DFT results

| crystal | symmetry | system | theory | remark | result |
|---|---|---|---|---|---|
| rutile RuO2 | - | - | revTPSS | - | DOS near E_F (about ±0.4 eV) 0.587 states/eV per atom |
| Pt2Si3 | #194 | substitutional zinc impurity at the platinum site, on 1 of 12 sublattice sites | r²SCAN | - | DOS near E_F (about ±0.4 eV) 0.259 states/eV per atom |
| CuGaAl | #216 | neutral antisite copper on the gallium sublattice, supercell of 24 atoms | r²SCAN | - | DOS near E_F (about ±0.4 eV) 0.278 states/eV per atom |
| Ge2SbGaTe5 | P3m1 | neutral Te vacancy (next to 3 Ga), 36-atom cell | GGA-PBE | - | DOS near E_F (about ±0.4 eV) 0.312 states/eV per atom |
| L12 NiPt3 | - | substitutional zinc impurity at the platinum site, x_Zn = 16.7% | WC | - | DOS near E_F (about ±0.4 eV) 1.094 states/eV per atom; spin polarization P close to the Fermi level -19.57 %; maximum site-projected spin moment 0.546 μ_B |
| lacunar spinel Mo4GaS8 | #216 | - | r²SCAN | doubtful | DOS near E_F (about ±0.4 eV) 0.346 states/eV per atom; spin polarization P close to the Fermi level -42.34 % |
| Ta2NbC3 | #164 | - | r2SCAN+rVV10+SOC | - | DOS near E_F (about ±0.4 eV) 0.307 states/eV per atom |
| Hf4C3N | #221 | neutral oxygen in an interstitial position, supercell of 32 atoms | GGA-PBEsol | - | DOS near E_F (about ±0.4 eV) 0.177 states/eV per atom |
| TiMoP2 | #44 | - | r²SCAN | - | DOS near E_F (about ±0.4 eV) 0.280 states/eV per atom |
| Nb2CS2 | - | isolated sheet | vdW-DF-cx | - | DOS near E_F (about ±0.4 eV) 0.279 states/eV per atom |
| Si5C | #119 | substitutional nitrogen impurity at the carbon site, on 1 of 5 sublattice sites | GGA-PBEsol | - | DOS near E_F (about ±0.4 eV) 0.138 states/eV per atom |
| FeNbSe4 | #187 | neutral iron monovacancy, supercell of 24 atoms | GGA-PBEsol | doubtful | DOS near E_F (about ±0.4 eV) 0.625 states/eV per atom |
| PtPdSi2 | P21/m | Ge substituting for Si (site 1 of 2), 12.5% Ge | r²SCAN | - | DOS near E_F (about ±0.4 eV) 0.244 states/eV per atom |
| CSi9 | #119 | neutral lithium in an interstitial position, supercell of 50 atoms | GFN1-xTB (tight binding) | - | DOS near E_F (about ±0.4 eV) 0.109 states/eV per atom |
| Ni3RuSi8 | #221 | - | r²SCAN | - | DOS near E_F (about ±0.4 eV) 0.200 states/eV per atom |
| HfZrVN3 | #164 | - | GGA-PBE | - | DOS near E_F (about ±0.4 eV) 0.541 states/eV per atom |
| A15 V3Sn | Pm-3n | Pb substituting for Sn, 25% Pb | WC | doubtful | DOS near E_F (about ±0.4 eV) 1.215 states/eV per atom |
| Hf2ZrTiSi4 | Pm | neutral Si vacancy (site 1 of 4), 32-atom cell | r²SCAN | - | DOS near E_F (about ±0.4 eV) 0.431 states/eV per atom |
| NaTiNBr | #160 | substitutional sulfur impurity at the bromine site, x_S = 14.3% | GGA-PBE | - | DOS near E_F (about ±0.4 eV) 0.397 states/eV per atom; spin polarization P close to the Fermi level 17.11 %; total spin moment m_s of the cell 2.236 μ_B; maximum site-projected spin moment 0.379 μ_B |
| ZrScAg3Hg3 | Pm | - | DFT-LDA | - | DOS near E_F (about ±0.4 eV) 0.624 states/eV per atom |
| Sc6CdIn | #187 | - | r²SCAN | doubtful | DOS near E_F (about ±0.4 eV) 1.221 states/eV per atom |
| HfZr2CN2 | #156 | - | BLYP | - | DOS near E_F (about ±0.4 eV) 0.307 states/eV per atom |
| In2Al2PSb3 | #160 | substitutional silicon impurity at the phosphorus site, on 1 of 4 sublattice sites | GGA-PBEsol | - | DOS near E_F (about ±0.4 eV) 0.144 states/eV per atom |
| WZrSb2Cl2 | #187 | substitutional selenium impurity at the chlorine site, x_Se = 25% | DFT-LDA | - | DOS near E_F (about ±0.4 eV) 0.592 states/eV per atom |
| bcc V | - | - | r²SCAN | - | DOS near E_F (about ±0.4 eV) 1.554 states/eV per atom |
| NbWTe2S2 | - | isolated sheet | r²SCAN | doubtful | DOS near E_F (about ±0.4 eV) 0.478 states/eV per atom |
| 1T-PtTe2 | - | neutral platinum monovacancy, supercell of 27 atoms | GGA-PBE | - | DOS near E_F (about ±0.4 eV) 0.429 states/eV per atom |
| Ti | #63 | - | LAK | - | DOS near E_F (about ±0.4 eV) 0.954 states/eV per atom |
| hexagonal close-packed Tl | - | at a (0001) biaxial strain of -1% | GGA-PBE | - | DOS near E_F (about ±0.4 eV) 0.464 states/eV per atom |
| TaNbN2 | #8 | neutral tantalum monovacancy (3-fold site), supercell of 24 atoms | r²SCAN | - | DOS near E_F (about ±0.4 eV) 0.251 states/eV per atom |
| orthorhombic PdS2 | Pbca | - | DFT-LDA | - | DOS near E_F (about ±0.4 eV) 0.169 states/eV per atom |
| ThFe2CSi | Cmcm | - | GGA-PBEsol | - | DOS near E_F (about ±0.4 eV) 0.716 states/eV per atom |